Computed values

* HfZrO4 [P4/nbm]: RPBE E_form -3.27 eV per atom
* SnGe3O8 [Pmmm], -1.5% biaxial strain in the (001) plane: PET-MAD-S 1.6 (machine-learned potential) strain energy 9.707 meV per atom, direction-averaged in-plane stress σ_ip (positive for tension) -10.70 GPa
* orthorhombic SbSBr [Pnma], +1% biaxial strain in the (010) plane: PBE+D3 hole conductivity effective mass (directional harmonic mean) 0.733 m_e
* SiGe5N8 [Pm], +0.75% biaxial strain in the (001) plane: DFT-r2SCAN longest N–X distance (X = first-shell neighbor) 1.874 Å, ε_⊥ (normal to the (001) plane) -0.604 %
* rhombohedral MgScAlO4 [R3m], +1.5% biaxial strain in the (0001) plane: DFT-PBE static dielectric constant κ 14.6
* perovskite-type LuRh3B: DFT-PBE calculated energy gap 0.00 eV
* tetragonal Sn2CGe [P-4m2], at 3 GPa: DFT-r2SCAN total density of states (TDOS) at E_F 0.087 states/eV per atom
* monoclinic TaNbAl6 [C2]: r2SCAN+rVV10 (remark: doubtful: it includes the strain energy of another functional's geometry) energy relative to the C2/m ordering with 50% unlike pairs -0.110 meV per atom
* cubic Mo6AlSn [Pm-3]: DFT-PBE DOS within ~0.2 eV of E_F 0.580 states/eV per atom
* orthorhombic Ba3ZrTi2O9 [Amm2], -3% uniaxial strain along [100]: DFT-PBE cell parameter a 3.978 Å, b 17.73 Å, lattice constant c 5.953 Å, D_calc 5.878 g/cm^3, mean distance to the closest neighbouring atom 2.103 Å, shortest Zr–X distance (X in the first shell) 2.015 Å
* hexagonal La2MoN2O2 [P-6m2], at 10 GPa: revPBE (remark: doubtful) DOS within ~0.2 eV of E_F 0.244 states/eV per atom, spin polarization near the Fermi level -40.13 %, largest local magnetic moment (spin contribution) 0.916 μB
* W3VS2Se6 [Pm]: DFT-PBE (remark: doubtful: it includes the strain energy of another functional's geometry) E_form -0.59 eV per atom